First-principles data

We ran r2SCAN+D3(BJ) on ordered WS1.5Se0.5 (P2/m) and found that its calculated bandgap energy is 1.05 eV.

When GaInO3 (R-3c) (at the lattice parameters of ScInO3) is calculated with DFT (r2SCAN), the calculated bandgap energy is 1.03 eV. In experiments on unstrained GaInO3 (β-Ga2O3 type, C2/m), the band gap is 3.3 eV (approximate).

We ran SCAN on ordered Ta0.5Nb0.5C (R-3m) and found that its calculated bandgap energy is 0.00 eV.

We ran DFT (LDA) on Sr2SnNbO6 (P4/mmm) and found that its calculated bandgap energy is 0.00 eV.

When galena (PbS) (Fm-3m) is calculated with GW (G₀W₀@LDA), the calculated bandgap energy is 0.86 eV. In the lab, it shows a band gap of 0.41 eV (cubic, 298 K).

When a 2D form of MoSeTe (+0.75% in-plane uniaxial strain perpendicular to the shortest lattice vector) is calculated with HSE06@PBE, the calculated bandgap energy is 1.69 eV.

When BaIn (Pm-3m) is calculated with DFT (PBEsol), the calculated bandgap energy is 0.00 eV.

When MnBi2S4 (R-3m) is calculated with rev-vdW-DF2, the calculated bandgap energy is 0.79 eV.